When the (010) surface of La₆PtZn₅ in Cmmm (7.8 Å thick film) is calculated with r2SCAN meta-GGA, the electronic DOS in a window of about ±0.2 eV centered on the Fermi energy is 0.957 states/eV per atom. We ran DFT (PBEsol) on Cs₂AgPbBr₅Cl in I4mm and found that its E_form is -1.26 eV per atom.